Simulation summary

Compound	Theory	Remark	Segregation energy from its most stable site in bulk Cu (negative if bound) [eV]
Mg diffusion along the Σ5(210)[001] STGB in fcc Cu	PBEsol	the same calculation in r2SCAN missed its lab check	-0.76